rhombohedral Hf$_2$BCl$_2$ in R$\bar{3}$m; r²SCAN+rVV10; wavelength of the dip in reflectivity 420 nm; reflectance at the dip 16 %
rhombohedral Mn$_3$Cu$_3$S$_8$ in R$\bar{3}$m; r²SCAN; saturation magnetisation μ_0M_s 0.40 T; spin polarization P at the Fermi energy 64 %
orthorhombic PtLa$_2$ in Pnma; r²SCAN; volume 28.9 Å3/atom
orthorhombic AlPt$_2$Sr$_2$ in Immm; r²SCAN; ΔE$_f$ -0.94 eV/atom
PdAsO4·H2O in C2/c; r²SCAN; volume 10.8 Å3/atom
monoclinic SnURb$_2$S$_4$ in P2/m; r²SCAN+rVV10; magnitude of m$_s$(U) with SOC 1.81 Bohr magnetons
rhombohedral AlPd$_2$La in R$\bar{3}$m; r²SCAN; minimum Pd–Al interatomic distance 2.61 Å; minimum La–Pd interatomic distance 3.12 Å
monoclinic Bi$_2$BaB$_4$O$_{10}$ in P2$_1$/c; r²SCAN + SOC; spin splitting ΔE$_{VB}$ 0.00 meV; valence-band linear Rashba/Dresselhaus spin-splitting coefficient 0.00 eV Å; SOC-induced conduction-band spin splitting 0.00 meV; conduction-band spin-splitting constant α 0.00 eV Å
Ti2PSe2 in R-3m; r²SCAN+rVV10; ΔE$_f$ -1.30 eV/atom
Ca2Mg3Ir2 in C2/m; r²SCAN; principal EFG component V$_{zz}$ at the Ca site -3.01 ×10²¹ V/m²; Ca-site field-gradient asymmetry parameter 0.54; Ca quadrupolar coupling constant C$_Q$ (absolute value) 2.97 MHz; highest Ca NQR frequency 0.616 MHz
trigonal RhCu$_2$RbCl$_8$ in P$\bar{3}$; r²SCAN+rVV10; E$_{hull}$ 80 meV atom⁻¹; cohesive energy per atom 3.16 eV/atom; crystallographic density D$_x$ 3.61 g cm⁻³
monoclinic Sn$_2$AuLa in P2$_1$/m; r²SCAN; La 5d orbital occupancy per atom 2.1; La 5d-band center vs. E$_F$ (occupied states) -2.76 eV; La 4f orbital occupancy per atom 0.2; La 4f-band center vs. E$_F$ (occupied states) -1.85 eV; Au 5d orbital occupancy per atom 9.6; Au 5d-band center vs. E$_F$ (occupied states) -5.36 eV